MS1 run on Ca6NbO8 (I4/mmm), neutral vacancy on the oxygen sublattice (V_O) (6-fold site), 30-atom supercell, referenced to the pure elements (remark: doubtful: it includes the strain energy of another functional's geometry) finished: energy of formation = 7.1 eV